Calculated properties

Compound  Symmetry  Theory  Formation energy [eV/atom]
AgGaSTe  I2₁2₁2₁, no. 24  SevenNet-l3i5 (machine-learned potential)  -0.37
TaNiAl  Imma, no. 74  PBEsol  -0.46